{"formula": "GeSi2C2Sn", "sg": "P3m1", "case": "Ga substituting for Si (next to 4 Ge), 25% Ga", "xc": "DFT (PBEsol)", "electronic density of states near the Fermi level (within about 0.4 eV) [states/eV per atom]": 0.161}
{"formula": "SiO2", "sg": "No. 141", "case": "substitutional nitrogen on the oxygen site, 25% N doping", "xc": "DFT (PBEsol)", "calculated maximum gap around the Fermi energy [eV]": 4.231, "calculated energy separation between the highest filled and lowest empty states [eV]": 0.176, "measured": "undoped SiO2 (quartz, P3121): band gap 9.0 eV (approximate)"}
{"formula": "CdZn3O4", "sg": "Cm", "case": "neutral Cd vacancy (site 2 of 2), 32-atom cell", "xc": "DFT (PBE)", "average displacement of first-nearest-neighbor atoms away from the defect site [Å]": 0.092, "maximum host-atom displacement [Å]": 0.162}
{"formula": "InScSiGeO7", "sg": "No. 1", "xc": "HSE03", "calculated maximum gap around the Fermi energy [eV]": 4.614, "calculated energy separation between the highest filled and lowest empty states [eV]": 4.614}
{"formula": "Ni2GeSi", "sg": "Pmc21", "xc": "PET-OMat-S (machine-learned potential)", "bulk modulus B0 [GPa]": 148}
{"formula": "hexagonal MoP", "case": "(11-20) face, film 4.9 angstroms in thickness", "xc": "DFT (PBEsol)", "work function φ [eV]": 4.8}
{"formula": "ferroelectric orthorhombic ZrO2", "case": "(100) face, film 7.8 angstroms in thickness", "xc": "r2SCAN meta-GGA", "calculated band gap [eV]": 4.1, "measured": "bulk ZrO2 (phase not stated): band gap 5.8 eV (indirect)"}
{"formula": "monoclinic LiBO2", "case": "(010) face, film 10.9 angstroms in thickness", "xc": "DFT (PBEsol)", "surface energy per unit area [J/m2]": 0.6}
{"formula": "In8N2SbPAs4", "sg": "No. 1", "xc": "DFT (PBEsol)", "D_calc [g cm⁻³]": 5.861, "average nearest-neighbor distance [Å]": 2.402, "a-axis lattice constant [Å]": 7.914, "b lattice parameter [Å]": 7.955, "lattice parameter c [Å]": 8.195, "average distance from P to its 4 nearest neighbors [Å]": 2.545}
{"formula": "NaLaO2", "sg": "I41/amd", "case": "(110) surface, 10.2 Å film", "xc": "HSEsol", "electron affinity χ [eV]": 1.4}
{"formula": "Al3Cu3Ru4", "sg": "No. 12", "case": "(100) face, film 21.8 angstroms in thickness", "xc": "r2SCAN meta-GGA", "surface energy per unit area [J/m2]": 1.5}
{"formula": "MoSi2-type Au2Al", "case": "(001) face, film 17.5 angstroms in thickness", "xc": "DFT (PBEsol)", "work function φ [eV]": 5.0}
{"formula": "Zn5SSe2Te2", "sg": "No. 160", "xc": "Stillinger-Weber (force field)", "polycrystalline shear modulus in the Voigt-Reuss-Hill approximation [GPa]": 34.97, "modulus of elasticity (Hill average) [GPa]": 92.44, "elastic constant C11 [GPa]": 154.7, "elastic constant C12 [GPa]": 72.78, "elastic constant C13 [GPa]": 53.43, "elastic constant C33 [GPa]": 120.1}
{"formula": "Pt3Al", "sg": "I4/mcm", "case": "Cd substituting for Al, 1 in 8", "xc": "DFT (PBE)", "a-axis lattice constant [Å]": 5.545, "lattice parameter c [Å]": 7.938, "⟨d⟩ from the doped site to its 12 NNs [Å]": 2.853, "volume change per atom [%]": 1.204}
{"formula": "Hg8S3Se3Te2", "sg": "No. 156", "case": "neutral mercury vacancy (site 8 of 8), 48-atom simulation cell, with respect to the elemental phases", "xc": "r²SCAN+D3(BJ)", "remark": "doubtful: it includes the strain energy of another functional's geometry", "formation energy [eV]": 1.5}
{"formula": "TaNbP2", "sg": "Imm2", "case": "neutral Ta-on-Nb antisite, 36-atom cell, from the pure elements", "xc": "rev-vdW-DF2", "remark": "doubtful: it includes the strain energy of another functional's geometry", "formation energy [eV]": 0.1}
{"formula": "In5P4As", "sg": "No. 160", "xc": "SevenNet-0 (machine-learned potential)", "enthalpy of formation [eV atom⁻¹]": -0.2}
{"formula": "In2CTe", "sg": "R3m", "case": "(11-20) surface, 3.9 Å film", "xc": "DFT (PBEsol)", "surface energy per unit area [J/m2]": 0.5}
{"formula": "orthorhombic Ni2Ge", "case": "(010) face, film 3.8 angstroms in thickness", "xc": "r2SCAN meta-GGA", "remark": "doubtful: it includes the strain energy of another functional's geometry", "surface energy per unit area [J/m2]": 1.7}
{"formula": "zinc-blende SiGe", "sg": "F-43m", "xc": "DFT (PBE)", "bulk modulus B0 [GPa]": 71}
{"formula": "SnTiO4", "sg": "No. 65", "xc": "rigid-ion Morse (force field)", "mean atomic volume [A^3/atom]": 11}
{"formula": "AlInPSb", "sg": "No. 160", "case": "(11-20) face, film 8.5 angstroms in thickness", "xc": "HSE06@PBE", "electron affinity χ [eV]": 3.7}
{"formula": "Mg4SnGeO4Se4", "sg": "Cm", "xc": "DFT-LDA", "enthalpy of formation [eV atom⁻¹]": -1.5}
{"formula": "SnZnCs6S6", "sg": "No. 8", "case": "substitutional phosphorus on the sulfur site (site 2 of 4), 1 out of 12", "xc": "DFT (PBEsol)", "a-axis lattice constant [Å]": 9.147, "b lattice parameter [Å]": 13.59, "lattice parameter c [Å]": 8.283, "⟨d⟩ from the doped site to its 2 NNs [Å]": 2.449, "volume change per atom [%]": 0.242}